First-principles data

ordered Mg0.5Zn0.5Se [P-4m2] by r2SCAN with spin–orbit coupling => ΔSO 0.37 eV, hole-band spin splitting 0.00 meV, spin-splitting energy ΔE (CB) 0.00 meV
Ce3TaO6Br3 [P63/m] by r2SCAN+U => ρλ along the worst axis 173 ×10⁻¹⁶ Ω m², current spin polarisation P 100 %
MgNiGe2 [Cmcm] by DFT (r2SCAN) => per-atom electron population of the occupied Ni(3d) states 8.9, EF-referenced center of mass of the occupied Ni 3d partial DOS -2.64 eV, per-atom electron population of the occupied Ge(4s) states 1.6, EF-referenced center of mass of the occupied Ge 4s partial DOS -8.86 eV, per-atom electron population of the occupied Ge(4p) states 3.1, EF-referenced center of mass of the occupied Ge 4p partial DOS -4.14 eV
MnPd6Ga2 [C2/m] by DFT (r2SCAN) => average Bader volume of Mn 10.6 Å^3, average Bader volume of Pd 16.2 Å^3, average Bader volume of Ga 12.2 Å^3
Sr2YPaN4 [P2/m] by DFT (r2SCAN) => formation energy from the elements -1.60 eV per atom
PdPt9Cu2 [P4/mmm] by DFT (r2SCAN) => volume 14.7 Å3/atom
ordered ZrGe0.25Si0.75 [Pm] by DFT (r2SCAN) => L* 74, CIELAB a* 3, CIE b* 4, C* (CIELAB color) 5
Hf8C4N [R-3m] by DFT (r2SCAN) => interband part of Im ε(ω) at a photon energy of 0.5 eV 62, interband part of Im ε(ω) at a photon energy of 0.75 eV 49, interband part of Im ε(ω) at a photon energy of 1 eV 29, interband part of Im ε(ω) at a photon energy of 1.25 eV 19, interband part of Im ε(ω) at a photon energy of 1.5 eV 16, interband part of Im ε(ω) at a photon energy of 2 eV 15
Ag3AsSe3 [R3c] by DFT (r2SCAN) => effective hole mass parallel to the ab plane 0.40 m_0, c-axis hole effective mass 0.94 m_0
CsIF2 [P63/mmc] by r2SCAN with spin–orbit coupling => r²SCAN bandgap including SOC 2.73 eV
HfZrPdZn [P4mm] by DFT (r2SCAN) => NN Hf–Pd separation 2.78 Å, NN Hf–Zn separation 2.85 Å, NN Zr–Zn separation 2.89 Å
NbPt5Al4 [Pmmm] by DFT (r2SCAN) => average Bader volume of Nb 13.7 Å^3, average Bader volume of Pt 22.9 Å^3, average Bader volume of Al 5.0 Å^3
Sr3Pt3Sn [Cmcm] by DFT (r2SCAN) => Sr 4d partial density of states at the Fermi level per eV per Sr atom 0.42, Pt 5d partial density of states at the Fermi level per eV per Pt atom 0.38, Sn 5s partial density of states at the Fermi level per eV per Sn atom 0.050, Sn 5p partial density of states at the Fermi level per eV per Sn atom 0.99
BaCo(CO3)F2 [P63] by r2SCAN+U => mean Bader effective charge QB of Ba 1.73 e, mean Bader effective charge QB of Co 1.45 e, mean Bader effective charge QB of C 2.38 e, mean Bader effective charge QB of O -1.31 e, mean Bader effective charge QB of F -0.82 e
HfRhCuIn [F-43m] by DFT (r2SCAN) => shear modulus 47.6 GPa, Young's modulus of elasticity 130 GPa, Poisson ratio 0.37, crystallographic density Dx 11.6 g cm⁻³, bulk modulus −V(∂P/∂V) 161 GPa, elastic anisotropy (universal index) 1.4
LaScNi2P2 [P-3m1] by DFT (r2SCAN) => average interband ε₂ between 800 and 2500 nm 21